compound & case & theory & remark & result \\
\hline
gas-phase reaction SeHMe → SeMe + H & - & a collision-limit estimate on CCSD(T)//PBE0-D3(BJ) & not checked against measurements & upper bound on log10(k∞/s⁻¹) at 200 °C -18.9; upper bound on log10(k∞/s⁻¹) at 300 °C -12.8; upper bound on log10(k∞/s⁻¹) at 400 °C -8.5 \\
wurtzite AlN & complex formed by an Al vacancy and an O substitutional on N (V$_{\mathrm{Al}}$–O$_{\mathrm{N}}$), charge 0, spin 1, about Cs symmetry, nucleus: Al with 4 N at 1.87 to 1.89 Å, 1.87 Å from the atom with the most spin, mean of 2 alike, the lower in isotropic coupling's size of 2 such & r²SCAN on HSE06 geometries & - & spin density integrated over the atom's Voronoi cell -0.003 electrons \\